First-principles data

* Zn5TeSe4 in I-4m2, no. 119: r2SCAN theoretical density 5.37 g/cm^3, formation energy with respect to competing phases 15 meV per atom, cohesive energy per atom 2.75 eV atom⁻¹
* In4AsP3 in I-42m, no. 121: r2SCAN theoretical density 4.93 g/cm^3, formation energy with respect to competing phases 3 meV per atom, cohesive energy per atom 3.21 eV atom⁻¹
* α-ZrSi in Pnma, no. 62: r2SCAN theoretical density 5.61 g/cm^3, formation energy with respect to competing phases -102 meV per atom, cohesive energy per atom 6.16 eV atom⁻¹, electronic density of states at the Fermi level N(EF) 0.22 per eV per atom [experiment: density 5.56 g/cm³ (B27 orthorhombic)]
* Mg4Pt2Ag in R-3m, no. 166: r2SCAN theoretical density 7.85 g/cm^3, formation energy with respect to competing phases 6 meV per atom, cohesive energy per atom 3.65 eV atom⁻¹, electronic density of states at the Fermi level N(EF) 0.35 per eV per atom
* LiNb2O5 in Cmcm, no. 63: r2SCAN theoretical density 4.52 g/cm^3, formation energy with respect to competing phases 49 meV per atom, cohesive energy per atom 6.31 eV atom⁻¹, electronic density of states at the Fermi level N(EF) 0.14 per eV per atom
* SiAs4Se8 in P-4, no. 81: r2SCAN+rVV10 theoretical density 4.43 g/cm^3, formation energy with respect to competing phases 40 meV per atom, cohesive energy per atom 3.16 eV atom⁻¹
* La2PbTe in P4/mmm: r2SCAN+rVV10 theoretical density 7.28 g/cm^3, formation energy with respect to competing phases -8 meV per atom, cohesive energy per atom 4.89 eV atom⁻¹, electronic density of states at the Fermi level N(EF) 0.28 per eV per atom
* Sn5Se7 in C2/m: r2SCAN+rVV10 theoretical density 5.94 g/cm^3, formation energy with respect to competing phases 28 meV per atom, cohesive energy per atom 3.45 eV atom⁻¹, electronic density of states at the Fermi level N(EF) 0.19 per eV per atom